First-principles data

## LuAlSi (Cmcm)
r2SCAN results
volume: 18.3 Å³/atom

## NbRuIrCo (Pmmm), at 3 GPa
HISS results
volume: 13.3 Å³/atom

## trigonal Hg$_{4}$STe$_{3}$ (P3m1)
Stillinger-Weber (force field) results
volume: 31.3 Å³/atom

## tetragonal TiRhPtAl (I-4m2)
PET-OMat-S (machine-learned potential) results
volume: 14.8 Å³/atom